Calculated properties

We ran r2SCAN meta-GGA on Cu2HgSiS4 [I-42m, #121] and found that its volume is 19.2 Å³ per atom.

We ran r2SCAN meta-GGA on Sc4GeSe3 [Pm-3m, #221] and found that its ratio of the second-greatest to the greatest of the three principal plasma energies is 1, its share of sunlight that a flat surface absorbs is 55 %, its transmittance of daylight through a film 200 nm thick is 0.00 %, its plasmonic quality −ε1/ε2 at 555 nm is 0.00, its reflectance at 555 nm is 35 % and its contrast of the reflectance between polarisations at 555 nm is 0 points.

We ran r²SCAN+rVV10 on Bi2Sn3Te6 [R-3m, #166] and found that its volume is 33.2 Å³ per atom.

When NaInSe2 [R-3m] is calculated with HSE06 hybrid DFT, the calculated least direct gap is 2.12 eV and the calculated band gap with spin-orbit coupling is 1.78 eV.